DFT (LDA) run on Al4HfSc [F-43m], neutral Hf monovacancy (V_Hf), vs. pure elements, 48 atoms/cell (remark: doubtful: it includes the strain energy of another functional's geometry) finished: formation enthalpy = 2.54 eV
DFT-PBEsol run on IrGeSe [P21] finished: harmonic mean of the directional hole effective masses = 0.671 mₑ, isotropic shear modulus μ (Hill approximation) = 89.01 GPa, VRH-averaged elastic modulus E = 223.3 GPa, Voigt-Reuss-Hill Poisson ratio ν_VRH = 0.254, polycrystalline longitudinal sound velocity = 5.019 km s⁻¹
DFT-PBEsol run on MoPt4 [I4/mmm] finished: bulk modulus = 290 GPa
HISS run on ordered NbW0.5Mo1.5(010) slab [Cmmm], 20.2 Å thick layer finished: E_vac − E_F = 4.72 eV